Calculated properties

Pb4Se3Te (P21/m, No. 11), (001) face, film 10.1 angstroms in thickness | DFT-r2SCAN | ionization potential 4.96 eV
Nb3Ge2 (P4/mbm, No. 127) | DFT-PBEsol | elastic constant C33 277.3 GPa | elastic constant C44 125.0 GPa | Poisson's ratio (Hill average) 0.284 | longitudinal speed of sound in a polycrystal 6.109 km/s | transverse speed of sound in a polycrystal 3.353 km/s | elastic Debye temperature 438.0 K